Simulation summary

Within r²SCAN+D4, Al2TeSe (P-3m1) is found to have a ρ of 3.83 g/cm^3 and a decomposition energy (negative if stable) of 51 meV/atom. Within r2SCAN, Ni3Sb2Se2 (P-3m1) is found to have a ρ of 7.61 g/cm^3, a cohesive energy Ec of 3.69 eV per atom and a DOS at EF of 0.365 per eV per atom.